Simulation summary

Compound  Symmetry  Case  Theory  Remark  Result
pseudomorphic Ni on Rh(110)  -  -  r2SCAN+rVV10  -  biaxial misfit strain (positive if stretched) (against its own fcc (110)) 9.3 %
gas-phase reaction HfCpCl3 + Si(OH)(CH3)(OSiH3)2 → Hf(OSi(CH3)(OSiH3)2)CpCl2 + HCl  -  second reactant: a molecular model of a silanol beside a methyl; surface modeled: a low-k organosilicate  ωB97X-D3(BJ)  -  reaction entropy at 298 K and 1 bar -66.0 J/(mol K); zero-point contribution to the reaction enthalpy -8.5 kJ/mol
tungsten semicarbide (W2C)  #162  copper-for-tungsten substitution (Cu_W)  optB86b-vdW on r2SCAN geometries  not checked against measurements  solution energy (against bulk Cu and bulk W) 1.22 eV
wurtzite Al0.67Sc0.33N(0001) film sandwiched between two Pt(111) electrodes under short-circuit boundary conditions  -  8 cation planes thick, ordered alloy with zigzag chains of the rarer cation, fcc Pt strained to fit the film, abrupt single-domain model, with 1/3 N removed and 1/3 O added for each outermost cation at its top interface, polarized away from the top interface  RPBE on r2SCAN+rVV10 geometries  not checked against measurements; includes any change in the interface's reconstruction  energy change from the stoichiometric interface (relative to N2 and O2 at 0 K, uncorrected) -3.62 eV per N replaced